Task: estimate the PBEsol result for NaAg<sub>3</sub>SiSe<sub>4</sub> [P-43m].
Answer: harmonic average of the effective mass of holes over crystal directions 0.603 mₑ

Q: What does HSE06+D3(BJ) give for Sr2KTl3O4 [Cm]?
A: The theoretical E<sub>g</sub> is 2.23 eV.

Q: What does HSE06+BSE give for Li<sub>6</sub>NO<sub>5</sub>I [F-43m]?
A: The ground-state direct-exciton binding energy is 1.113 eV, the lowest bright exciton energy is 5.069 eV and the real part of the complex refractive index at 589 nm with excitonic effects is 1.833.

Task: estimate the HSE06 result for NaInGeO<sub>4</sub> [I-4].
Answer: theoretical E<sub>g</sub> 4.16 eV

Task: estimate the LDA result for YbNi<sub>4</sub>Au [F-43m] (remark: 4f moments left out).
Answer: D(E) averaged from about 0.2 eV below to about 0.2 eV above E<sub>F</sub> 1.106 states/eV per atom and highest spin magnetic moment among all atomic sites 0.000 μ_B

Q: What does PBEsol give for Li2PbI4 [C2/m]?
A: The ΔH<sub>f</sub> is -1.11 eV per atom.

Q: What does PET-MAD-S 1.6 (machine-learned potential) give for ordered Cs<sub>2</sub>AgTa<sub>0.5</sub>Nb<sub>0.5</sub>Se<sub>4</sub> [F222]?
A: The ΔH<sub>f</sub> is -1.15 eV per atom.

Q: What does r2SCAN give for GaAl2N3 [P3m1] (-2% biaxial strain in the (0001) plane)?
A: The volume per atom is 10.4 Å³/atom.

Q: What does MACE-MPA-0+D3(BJ) (machine-learned potential) give for Cs<sub>2</sub>HfSe<sub>3</sub> [Cmcm] (remark: without LO-TO splitting)?
A: The top zone-centre optical mode is 258 cm^-1.

Q: What does GW (G0W0@PBE) give for PbTi<sub>2</sub>O<sub>5</sub> [Pmmn] (pressurized to 4.5 GPa)?
A: The theoretical E<sub>g</sub>^dir is 3.889 eV.

Task: estimate the r2SCAN result for RuNiAgAl<sub>2</sub> [I4mm] (biaxially strained by +1.5% in the (001) plane).
Answer: volume per atom 13.8 Å³/atom

Task: estimate the PBEsol result for CaH<sub>4</sub>O<sub>2</sub>Br<sub>2</sub> [C2/m].
Answer: volume per atom 18.6 Å³/atom

Task: estimate the LAK result for ordered Ge<sub>0.75</sub>Si<sub>0.25</sub> [P-4m2] (pressurized to 6 GPa).
Answer: harmonic average of the effective mass of holes over crystal directions 0.158 mₑ

Task: estimate the TM result for ordered HfSnSe<sub>2.5</sub>S<sub>1.5</sub> [Cm] (remark: doubtful).
Answer: CBM effective mass 0.53 mₑ

Q: What does PBEsol give for La<sub>2</sub>AgAuIn<sub>2</sub>Ga<sub>4</sub> [C2] ((001) plane strained biaxially by +1.6%, remaining dimensions unchanged) (remark: without LO-TO splitting)?
A: The top zone-centre optical mode is 218 cm^-1.

Q: What does r2SCAN give for BeMgSn<sub>2</sub>As<sub>4</sub> [I-42m]?
A: The ΔH<sub>f</sub> is -0.32 eV per atom.

Q: What does r2SCAN give for MgHg4STe4 [I-4m2]?
A: The lowest ω<sub>opt</sub>(Γ) (< 0 if imaginary) is 10.33 cm^-1.

Q: What does HISS give for Au<sub>2</sub>In [Fd-3m]?
A: The lowest ω<sub>opt</sub>(Γ) (< 0 if imaginary) is -54.42 cm^-1.

Q: What does vdW-DF-C09 give for Ca<sub>5</sub>VO<sub>6</sub> [C2/m] (+2% [010] uniaxial strain) (remark: not the ground state)?
A: The net magnetic moment μ is 0.25 μB per atom.

Task: estimate the optB88-vdW result for ordered Mo<sub>0.8</sub>W<sub>0.2</sub> [P-1].
Answer: D(E) averaged from about 0.4 eV below to about 0.4 eV above E<sub>F</sub> 0.654 states/eV per atom

Task: estimate the HLE17 result for InB<sub>4</sub>P<sub>4</sub>Sb [I-4].
Answer: theoretical E<sub>g</sub> 1.67 eV

Task: estimate the LDA result for Ge<sub>2</sub>Se [Cmcm] (pressurized to 2 GPa).
Answer: volume per atom 22.3 Å³/atom

Q: What does r2SCAN give for VMoF<sub>6</sub> [R-3] (+1.5% [11-20] uniaxial strain)?
A: The lowest ω<sub>opt</sub>(Γ) (< 0 if imaginary) is 123.4 cm^-1.

Q: What does MACE-MPA-0 (machine-learned potential) give for BaPdGe<sub>3</sub> [I4mm] (pressurized to 0.5 GPa)?
A: The volume per atom is 22.3 Å³/atom.